Computed values

NiCu (No. 65) (under 12 GPa) was studied in PBE, where its atomic volume equals 10.7 A^3/atom.
Within r2SCAN, Ti2V (P-6m2) is found to have a calculated band-gap energy of 0.00 eV.
Within PBEsol, Co2InSb (No. 4) (uniaxial strain ε = +0.75% along [001]) is found to have an atomic volume of 15.2 A^3/atom.
3C-SiC (+2.25% biaxial strain parallel to (110)) was studied in PBE+D3(BJ), where its E_strain equals 17.86 meV/atom and its ⟨σ_∥⟩ (tension positive) equals 11.95 GPa.